[r2SCAN meta-GGA] NiZr4P in P4/mcc, No. 124: modulus of rigidity (G) = 52 GPa, tensile modulus = 137 GPa
[r2SCAN meta-GGA] ThGaGe in I41md, no spin: modulus of rigidity (G) = 35.5 GPa, tensile modulus = 93.7 GPa
[r2SCAN+rVV10] K2CdTe2 in Ibam: modulus of rigidity (G) = 7 GPa, tensile modulus = 19 GPa
[r2SCAN meta-GGA] Ti3HfC4 in Pm-3m, No. 221: modulus of rigidity (G) = 190 GPa, tensile modulus = 456 GPa
[r2SCAN meta-GGA] Cu2GeTeS2 in Imm2, No. 44: modulus of rigidity (G) = 33 GPa, tensile modulus = 86 GPa
[r2SCAN meta-GGA] Co2Re5 in R-3m, No. 166: modulus of rigidity (G) = 107 GPa, tensile modulus = 287 GPa
[r2SCAN meta-GGA] Bi6CoO12 in P-1: modulus of rigidity (G) = 34 GPa, tensile modulus = 88 GPa
[r2SCAN+rVV10] HfTiN2 in P4/mmm: modulus of rigidity (G) = 186 GPa, tensile modulus = 459 GPa